Ca6CBi2 (Fm-3m), temperature: 900, bands: hse06, carriers: holes, doping: 19 by strained cells' stresses (r²SCAN) → longitudinal modulus M passed to AMSET 76 GPa
YScTe3Se (P-1), temperature: 600, bands: hse06, carriers: electrons, doping: 19 by strained cells' stresses (r²SCAN) → longitudinal modulus M passed to AMSET 73 GPa
Y2Bi4O8Te (P4/mmm), temperature: 900, bands: hse06, carriers: electrons, doping: 19 by strained cells' stresses (r²SCAN) → longitudinal modulus M passed to AMSET 102 GPa
Ag2ZnSnTe4 (I-4), temperature: 600, bands: hse06, carriers: holes, doping: 19 by strained cells' stresses (r²SCAN) → longitudinal modulus M passed to AMSET 64 GPa
Cu4MgNb2Te8 (C222), temperature: 600, bands: hse06, carriers: holes, doping: 19 by strained cells' stresses (r²SCAN) → longitudinal modulus M passed to AMSET 36 GPa
Ag2CdGeS4 (Pmn2_1), temperature: 900, bands: hse06, carriers: holes, doping: 19 by strained cells' stresses (r²SCAN) → longitudinal modulus M passed to AMSET 80 GPa
Y3AlTe4Se2 (Cmc2_1), temperature: 900, bands: hse06, carriers: holes, doping: 19 by strained cells' stresses (r²SCAN+rVV10) → longitudinal modulus M passed to AMSET 85 GPa
AuAlSi2As4 (I-4), temperature: 600, bands: hse06, carriers: electrons, doping: 19 by strained cells' stresses (r²SCAN) → longitudinal modulus M passed to AMSET 137 GPa
ZrAuIn (F-43m), temperature: 900, bands: hse06, carriers: holes, doping: 19 by strained cells' stresses (r²SCAN) → longitudinal modulus M passed to AMSET 193 GPa
Ru2HfSi (Fm-3m), temperature: 900, bands: hse06, carriers: holes, doping: 19 by strained cells' stresses (r²SCAN) → longitudinal modulus M passed to AMSET 409 GPa
Ni2In2O7 (Fd-3m), temperature: 900, bands: hse06, carriers: electrons, doping: 19 by strained cells' stresses (r²SCAN+U) → longitudinal modulus M passed to AMSET 390 GPa
Zr7I6Br8 (R3), temperature: 900, bands: hse06, carriers: holes, doping: 19 by strained cells' stresses (r²SCAN) → longitudinal modulus M passed to AMSET 37 GPa
CdSb2 (I4_122), temperature: 300, bands: hse06, carriers: holes, doping: 19 by strained cells' stresses (r²SCAN+rVV10) → longitudinal modulus M passed to AMSET 57 GPa
Te8S (C2), temperature: 600, bands: hse06, carriers: holes, doping: 19 by strained cells' stresses (r²SCAN) → longitudinal modulus M passed to AMSET 27 GPa
Cs2MgSnCl6 (Fm-3m), temperature: 600, bands: hse06, carriers: holes, doping: 19 by strained cells' stresses (r²SCAN) → longitudinal modulus M passed to AMSET 51 GPa
CdZnSb3As (P41), temperature: 600, bands: hse06, carriers: electrons, doping: 19 by strained cells' stresses (r²SCAN) → longitudinal modulus M passed to AMSET 72 GPa
RaBaCe2As4 (Imma), temperature: 600, bands: hse06, carriers: holes, doping: 19 by strained cells' stresses (r²SCAN+rVV10) → longitudinal modulus M passed to AMSET 99 GPa
Mg13HgSi7 (R3), temperature: 300, bands: hse06, carriers: holes, doping: 19 by strained cells' stresses (r²SCAN) → longitudinal modulus M passed to AMSET 123 GPa
AcAs (Fm-3m), temperature: 900, bands: hse06, carriers: electrons, doping: 19 by strained cells' stresses (r²SCAN) → longitudinal modulus M passed to AMSET 118 GPa
chalcopyrite AgInTe2, temperature: 900, bands: hse06, carriers: holes, doping: 19 by strained cells' stresses (r²SCAN+rVV10) → longitudinal modulus M passed to AMSET 63 GPa
Lu3Au3Bi4 (I-43d), temperature: 300, bands: hse06, carriers: holes, doping: 19 by strained cells' stresses (r²SCAN+rVV10) → longitudinal modulus M passed to AMSET 134 GPa
MgCd2ZnSb4 (P21), temperature: 600, bands: hse06, carriers: electrons, doping: 19 by strained cells' stresses (r²SCAN) → longitudinal modulus M passed to AMSET 77 GPa
BaThTe3 (Pnma), temperature: 900, bands: hse06, carriers: holes, doping: 19 by strained cells' stresses (r²SCAN) → longitudinal modulus M passed to AMSET 47 GPa
ordered Sn0.5Ge0.5Te (Cc) by strained cells' stresses (r²SCAN) → longitudinal modulus M passed to AMSET 55 GPa
Ag2Al2Te3S (C2) by strained cells' stresses (r²SCAN+rVV10) → longitudinal modulus M passed to AMSET 75 GPa
Ag2ZnSiTe4 (I-42m), temperature: 600, bands: hse06, carriers: electrons, doping: 19 by strained cells' stresses (r²SCAN+rVV10) → longitudinal modulus M passed to AMSET 71 GPa
InSbS (C2/m) by strained cells' stresses (r²SCAN+rVV10) → longitudinal modulus M passed to AMSET 35 GPa
YAgTe2 (R3m), temperature: 900, bands: hse06, carriers: holes, doping: 19 by strained cells' stresses (r²SCAN) → longitudinal modulus M passed to AMSET 65 GPa
CuAu3Ga2Al2Te8 (P-4), temperature: 900, bands: hse06, carriers: holes, doping: 19 by strained cells' stresses (r²SCAN) → longitudinal modulus M passed to AMSET 84 GPa
MgZn2As2 (P-3m1), temperature: 300, bands: hse06, carriers: electrons, doping: 19 by strained cells' stresses (r²SCAN) → longitudinal modulus M passed to AMSET 118 GPa
SrPt2As2 (Pbcn), temperature: 600, bands: hse06, carriers: electrons, doping: 19 by strained cells' stresses (r²SCAN) → longitudinal modulus M passed to AMSET 137 GPa
CsKIn2Sb8 (P2), temperature: 600, carriers: electrons, doping: 19 by strained cells' stresses (r²SCAN+rVV10) → longitudinal modulus M passed to AMSET 30 GPa